Calculated properties

According to PBE+D3(BJ), BiSbSeTe2 [Cm] (+3% biaxial strain in the (001) plane, other dimensions held) (remark: doubtful: the gap is so narrow that the bands may be inverted) has a harmonic average of the effective mass of holes over crystal directions of 0.532 m_e.
At the EAM (force field) level, MoTa2 [Fmmm] shows a lowest q = 0 optical phonon frequency ν_opt (minus sign if imaginary) of 73.30 cm-1.
At the PET-MAD-S 1.6 (machine-learned potential) level, GaLi2Mg [P63/mmc] shows a lowest q = 0 optical phonon frequency ν_opt (minus sign if imaginary) of 57.55 cm-1.
At the PBE level, CaMn4O8 [R-3m] shows a density of states within about 0.4 eV of the Fermi energy of 0.359 states/eV per atom, a spin polarization near the Fermi level of -98.90 % and a largest single-site spin moment (m_max) of 2.471 Bohr magnetons.